DFT results

| formula | system | theory | remark | result |
|---|---|---|---|---|
| H-terminated Si(110) except at the reaction site | reaction SiHCl3(g) → SiCl3* + H* (dissociative adsorption) at two top atoms that surface each other across a trough (bare Si and bare Si), 1.25 nm² cell | transition-state theory on rev-vdW-DF2//r2SCAN+rVV10 | r2SCAN+rVV10 missed its lab check on barriers | log k (base 10, s⁻¹) referenced to the adsorbed state, T = 800 °C 12.4 |
| amorphous SiO2 with 4.1 OH/nm² | reaction O-SiH2(NEt2)* → O-SiH3* + EtN=CHMe (β-hydride elimination; following O-H* + SiH2(NEt2)2 → O-SiH2(NEt2)* + HNEt2; the grafted Si is bonded to one O of the surface), 1.45 nm² cell | transition-state theory on RPBE//r2SCAN+rVV10 | not checked against measurements; one patch of a glass that a learned potential made | lg(k/s⁻¹) at 100 °C -19.9; lg(k/s⁻¹) at 200 °C -13.0; lg(k/s⁻¹) at 300 °C -8.5; lg(k/s⁻¹) at 400 °C -5.3 |